DFT results

r2SCAN+D3(BJ) gives LiAuAl2S4 [#82] a lowest optical-branch frequency at the BZ center (negative for an imaginary mode) of 24.71 cm⁻¹, an orientationally averaged electronic relative permittivity ε_r,∞ of 5.300, a n_∞ (orientational average) of 2.302 and a n_e − n_o of -0.073.
r2SCAN predicts that ZrTiFeAl3 [R3m] (remark: doubtful) has a lowest optical-branch frequency at the BZ center (negative for an imaginary mode) of 135.2 cm⁻¹.
r2SCAN predicts that NaPbIrH6 [#156] has a lowest optical-branch frequency at the BZ center (negative for an imaginary mode) of 57.13 cm⁻¹, an orientationally averaged electronic relative permittivity ε_r,∞ of 5.376, a n_∞ (orientational average) of 2.319 and a n_e − n_o of -0.328.
PBEsol gives Zr2AuAs4 [#115] (using the Zr2CuAs4 cell parameters) a lowest optical-branch frequency at the BZ center (negative for an imaginary mode) of 68.60 cm⁻¹.
MACE-MPA-0 (machine-learned potential) predicts that Ag4CuAu3Bi4 [#121] has a lowest optical-branch frequency at the BZ center (negative for an imaginary mode) of 13.76 cm⁻¹.
PET-MAD-S 1.6+D3(BJ) (machine-learned potential) predicts that Sc4In2YN7 [#160] has a lowest optical-branch frequency at the BZ center (negative for an imaginary mode) of 71.44 cm⁻¹, an average lattice thermal conductivity at 300 K of 11.18 W/m·K, a lattice thermal conductivity perpendicular to the c axis at 300 K of 12.67 W/m·K, a κ_L,c(300 K) of 8.191 W/m·K and an isotropic average of the lattice thermal conductivity tensor at 300 K in the absence of isotopic disorder of 11.19 W/m·K.
PBEsol predicts that FrRb2TaO4 [#121] (biaxially strained by -2% in the (001) plane) has a lowest optical-branch frequency at the BZ center (negative for an imaginary mode) of -47.55 cm⁻¹, an orientationally averaged electronic relative permittivity ε_r,∞ of 2.922, a n_∞ (orientational average) of 1.709 and a n_e − n_o of -0.019.
r2SCAN predicts that Rb2MgGeTe4 [#121] (ε_biax = +1.6% in the (100) plane, all other strains zero) has a lowest optical-branch frequency at the BZ center (negative for an imaginary mode) of 45.29 cm⁻¹.
r2SCAN gives Pb7Sn3 [#12] (biaxially strained by +2% in the (001) plane) a lowest optical-branch frequency at the BZ center (negative for an imaginary mode) of 16.84 cm⁻¹.
vdW-DF2 predicts that PtNiCu2 [P4/mmm] has a lowest optical-branch frequency at the BZ center (negative for an imaginary mode) of 102.8 cm⁻¹.
PBEsol predicts that Ba2AgSb [R3m] has a lowest optical-branch frequency at the BZ center (negative for an imaginary mode) of 49.85 cm⁻¹.
PET-OMat-S (machine-learned potential) gives HfZr5Rh4Cu2 [I4mm] a lowest optical-branch frequency at the BZ center (negative for an imaginary mode) of -33.89 cm⁻¹.
PBEsol gives VPdGeSi [Pmn21] a lowest optical-branch frequency at the BZ center (negative for an imaginary mode) of 101.5 cm⁻¹.
HSE06 predicts that WMoIrAl [#216] has a lowest optical-branch frequency at the BZ center (negative for an imaginary mode) of 134.8 cm⁻¹.
r2SCAN predicts that B5Bi2As2Sb [#160] has a lowest optical-branch frequency at the BZ center (negative for an imaginary mode) of 51.76 cm⁻¹.
PBEsol predicts that Ag3Sb [#59] (biaxially strained by +0.75% in the (010) plane) has a lowest optical-branch frequency at the BZ center (negative for an imaginary mode) of 50.71 cm⁻¹.
PET-OMat-S (machine-learned potential) predicts that Ca4PdZn [#123] has a lowest optical-branch frequency at the BZ center (negative for an imaginary mode) of 44.97 cm⁻¹.
PBEsol gives HfTiSnO6 [P312] a lowest optical-branch frequency at the BZ center (negative for an imaginary mode) of 63.08 cm⁻¹, an orientationally averaged electronic relative permittivity ε_r,∞ of 5.630, a n_∞ (orientational average) of 2.373 and a n_e − n_o of -0.223.
GFN1-xTB (tight binding) predicts that 1T-PtS2 [P-3m1] (+3% biaxial strain in the (10-10) plane) has a lowest optical-branch frequency at the BZ center (negative for an imaginary mode) of -325.2 cm⁻¹.
PET-MAD-S 1.6 (machine-learned potential) predicts that CaAlF6 [Fm-3m] (+0.75% uniaxial strain along [111]) has a lowest optical-branch frequency at the BZ center (negative for an imaginary mode) of -44.72 cm⁻¹.
HSE06 gives LaZr2Ir2 [#139] (under 1 GPa pressure) a lowest optical-branch frequency at the BZ center (negative for an imaginary mode) of 75.81 cm⁻¹.
vdW-DF2 gives TaP [I41md] (+0.8% biaxial strain in the (001) plane) a lowest optical-branch frequency at the BZ center (negative for an imaginary mode) of 123.5 cm⁻¹.
r2SCAN predicts that Cu2CaGeS2Te2 [Fmm2] has a lowest optical-branch frequency at the BZ center (negative for an imaginary mode) of 57.45 cm⁻¹.
PET-OMat-S (machine-learned potential) predicts that V4SiTe8 [F-43m] has a lowest optical-branch frequency at the BZ center (negative for an imaginary mode) of 61.07 cm⁻¹.